Computed values

Q: What does r2SCAN ΔSCF on r2SCAN+rVV10 geometries give for a surface Al atom (bonded to 6 Ni and 3 Al, and to Cl and W of the adsorbate; 0.1 Å above the adsorbate-free surface's top heavy atom) beside reacted WCl6 (split into Cl4W (on Al and Ni) and 2 × Cl (on Al and Ni)) on bare NiAl(110) (coverage 1.08 per nm²) (remark: its lab check passed, but had no case like this; its calibration, in a metal, may not carry over; other products may be lower)?
A: The Al 2p3/2 core-level binding energy relative to E_F (calibrated against one experimental peak) is 72.92 eV.

Q: What does r2SCAN on r2SCAN+rVV10 geometries give for a C atom (in C6H7; bonded to H and 2 C, and to Ru of the surface; one of 4 alike) of reacted Pt(MeCp)Me3 (split into C2H6Pt (on Ru), C6H7 (on Ru) and CH3 (on Ru)) on pristine ruthenium (0001) substrate (0.99 nm⁻² coverage) (remark: other products may be lower)?
A: The Bader effective charge of carbon in the ground state is -0.15 e, the final-state Bader charge of C, including the core-hole charge is -1.19 e, the Bader electrons gained by the adsorbate upon core-hole creation (overestimates the charge transfer) is 0.89 and the full span of initial-state C 1s XPS shifts within the set of like atoms (highest − lowest) is 0.59 eV.